Computed values

- α-cristobalite SiO₂(101) slab bearing 4.9 single silanols (≡Si-OH) per square nanometer of surface, band of the Mo-N stretch of NH2 bonded to Mo (mixed with the wag of NH2 bonded to Mo; one mode per cell) at the reacting site after the step O-MoCl4* + NH3 → O-MoCl3(NH2)* + HCl (earlier: MoCl5 binds at O-H and loses Cl as HCl), 1.6 nm² surface cell: DFT-PBEsol (remark: the product may have lower forms) mean bond distance of the stretching bonds 1.911 Å
- reaction Rh(acac)(CO)2* → Rh(CH3C(O)CHC(CH2)O)(CO)2* + H* on Rh(111), acac: acetylacetonate: r2SCAN+rVV10//rev-vdW-DF2 (remark: the same calculation in rev-vdW-DF2 missed its lab check; the slab's lower magnetic state isn't used) forward activation barrier from the adsorbed reactant 0.33 eV, transition-state energy relative to the gas-phase reactant -3.62 eV
- Cl_O defect in a-Ga-Zn-O (Ga/Zn = 5/1), on a threefold O site with Ga neighbors at 1.84, 1.92 and 1.96 Å in the pristine host, Fermi energy at the conduction band edge, with respect to ½Cl₂ and ½O₂: DFT-HSE06 (remark: a learned potential made the glass; not checked against measurements; one site in one model) formation energy of the defect in the +1 charge state 3.07 eV, formation energy of the defect in the -1 charge state 3.84 eV
- H₃O⁺-assisted cleavage of the Si–O bond by HF in water for the Si(OSiH₃)₂(OH)-OSiH₃ cluster model of SiO₂, reactants plus 3 explicit H2O, preformed etchant complex conc. 1 M, associative mechanism: ωB97M-V/SMD//B3LYP-D4 (remark: this method missed its lab check) ΔE‡_elec(gas) contribution to ΔG‡ (25 °C) -18.3 kJ/mol, continuum solvation term of the activation Gibbs energy ΔG‡ at 25 °C 3.2 kJ/mol, contribution of the zero-point energy change to the free energy of activation at 25 °C 19.7 kJ/mol, thermal enthalpy contribution to the Gibbs free energy of activation at 25 °C -4.2 kJ/mol, entropy term (-TΔS) of the free energy barrier at 25 °C 68.0 kJ/mol
- a-In–Ga–Zn–O with cation ratio In:Ga:Zn = 5:1:3, O atom (neighbours Ga at 1.87 Å (which has 4 O), Zn at 1.88 Å (3 O), Zn at 1.91 Å (4 O); 2.86 Å from the defect) at an O vacancy (charge +2; the missing O was bonded to 2 In and 2 Zn; nearest metals In at 2.4 Å, Zn at 2.5 Å, Zn at 2.5 Å, In at 2.7 Å and Zn at 3.0 Å): HSE06 ΔSCF on r2SCAN geometries (remark: not checked against measurements; a learned potential made the glass; without the cell's charged background, about 0.2 eV higher per unit of positive charge) core-electron binding energy shift ΔCEBE of O 1s from the O mean in the defect-free film 0.37 eV
- otherwise H-covered Si(001)-2×1, reaction SiCl2(g) → SiCl2* (addition to dangling bonds; the Si atom bridges the two sites) at the two atoms of one dimer (bare Ge and bare Ge), 2.36 nm² cell: RPBE//r2SCAN+rVV10 (remark: not checked against measurements) reaction energy ΔE, separated reactants → product -1.38 eV
- gas-phase dissociation iPr → CH3CH + CH3, parent molecule: isopropyl radical: r2SCAN-D4//ωB97X-D3(BJ) (remark: not checked against measurements; a ground state's spin is unsure) bond dissociation energy D_0 3.93 eV
- (Ti, C)-codoped rock-salt AlN with 4.17% of the cations replaced by Ti and 4.17% of the anions by C, unstressed, disorder represented by a single Al₄₆Ti₂C₂N₄₆ quasirandom cell: DFT (LDA) (remark: the same calculation in r2SCAN+rVV10 missed its lab check) energy difference from the wurtzite phase, E − E_wurtzite 173.2 meV per formula unit